Calculated properties

trigonal Be17P7N3S2 (space group P321, #150) | DFT (r2SCAN) | E_form: -0.52 eV per atom
monoclinic CoMo2S4 (space group C2/m, #12), double counting: fixed, kelvin: 600 | PBEsol+DMFT at 600 K with a fixed double counting, paramagnetic | computed paramagnetic-phase band gap from dynamical mean-field theory: 0.0 eV | long-time local moment from DMFT: 1.40 Bohr magnetons | instantaneous on-site magnetic moment m_inst (DMFT): 1.76 Bohr magnetons
monoclinic NaFeGa4O8 (space group P2/m, #10) | r²SCAN+U | net magnetic moment μ: 0.00 μ_B/atom
MnReF6 (space group P2/c) | r²SCAN+U | shear elastic modulus: 19 GPa | Young modulus: 43 GPa
orthorhombic LaV3SiBi (space group Pmmn, #59) | DFT (r2SCAN) (remark: the magnetic order is undecided) | net magnetic moment μ: 0.00 μ_B/atom
cubic RbTlGe2Te3 (space group P213, #198) | r²SCAN+rVV10 | net magnetic moment μ: 0.00 μ_B/atom
Ca3Be2Si3 (space group Cmcm) | DFT-PBEsol | volume: 19.6 Å³ per atom
cubic ZnMo6N6 (space group Fm-3m, #225) | DFT (r2SCAN) | shear elastic modulus: 171 GPa | Young modulus: 435 GPa
tetragonal Cs5Ni2Fe3O10 (space group I-42d, #122) | r²SCAN+U | E_form: -1.53 eV per atom
orthorhombic CaMnO3 (calcium manganate) (space group Cmcm, #63) | DFT (r2SCAN) | shear elastic modulus: 116 GPa | Young modulus: 286 GPa
Zn3V2N5 (space group Cmc21), double counting: following, bands: pbesol, kelvin: 600 | PBEsol+DMFT at 600 K, paramagnetic | computed paramagnetic-phase band gap from dynamical mean-field theory: 0.0 eV | mass enhancement m*/m from DFT+DMFT: 1.40 | Sommerfeld parameter γ per f.u. in dynamical mean-field theory (DMFT): 15.1 mJ/(mol K²) | largest persistent on-site moment along one axis in the paramagnetic DMFT solution: 0.33 Bohr magnetons | largest equal-time local moment ⟨m_z²⟩^(1/2) from dynamical mean-field theory (DMFT): 1.61 Bohr magnetons
rhombohedral Fe3Sb2O7Br (space group R3m, #160) | r²SCAN+U+rVV10, by a search for non-collinear orders | net moment μ_net with unconstrained spin directions: 0.00 μB per formula unit
tetragonal Ag3NiNbO5 (space group P4mm, #99) | r²SCAN+U | E_form: -1.16 eV per atom
orthorhombic Pd3Te2 (space group Cmcm, #63) | DFT (r2SCAN) | volume: 19.8 Å³ per atom
tetragonal BaCN2 (barium carbodiimide) (space group I4/mcm, #140) | diffusion Monte Carlo on cohesion (with LDA's fixed nodes) | diffusion Monte Carlo cohesive energy: 5.69 eV per atom
tetragonal AuMoN (space group P4mm, #99) | DFT (r2SCAN) | volume: 13.9 Å³ per atom
GaSn3As5 (space group P21) | r²SCAN+rVV10 | density ρ: 6.17 g cm⁻³ | E_hull (compound itself excluded from the hull): 36 meV atom⁻¹ | cohesive energy: 3.32 eV per atom | DOS at EF: 0.26 per eV per atom
monoclinic Li5CoO4 (space group P2/c, #13) | hybrid DFT (HSE06) | computed Eg (direct): 3.93 eV
tetragonal W2RhZn (space group P4/nmm, #129) | DFT (r2SCAN) | volume: 14.8 Å³ per atom
cubic AlN (aluminium nitride) (space group Pa-3, #205) | DFT (r2SCAN) | density ρ: 3.40 g cm⁻³ | E_hull (compound itself excluded from the hull): 459 meV atom⁻¹ | cohesive energy: 5.36 eV per atom; vs experimental value: AlN (P63mc): density = 3.25 g/cm³ (ceramic), cohesive energy = 266.96 kcal/mol (enthalpy of atomisation at 298.15 K)
orthorhombic Tl3FeI5 (space group Ibam, #72) | r²SCAN+U+rVV10 | E_form: -0.61 eV per atom
orthorhombic Ge2S4F (space group Cmcm, #63) | r²SCAN+rVV10 | volume: 19.2 Å³ per atom
trigonal Nb3Fe8Zn (space group P3m1, #156) | DFT (r2SCAN) | shear elastic modulus: 90 GPa | Young modulus: 230 GPa
tetragonal Ni2Pd2Au (space group I4/mmm, #139) | DFT (r2SCAN) | bulk elastic modulus: 183 GPa